Simulation summary

| Crystal | Symmetry | System | Theory | Result |
|---|---|---|---|---|
| rhombohedral platinum bismuth antimonide (Pt4BiSb7) | R3, rhombohedral | - | PET-OMat-S (machine-learned potential) | mean atomic volume 23.8 Å3/atom |
| monoclinic magnesium hafnium titanium oxide (MgHfTiO5) | C2/m, monoclinic | (001) face, 10.1 Å film | PBEsol | CBM depth below vacuum 3.84 eV |